Computed values

Crystal, Symmetry, Functional, Mean atomic volume [Å^3/atom]
Be8Ni9Y2, "R-3m, No. 166", DFT-r2SCAN, 11.1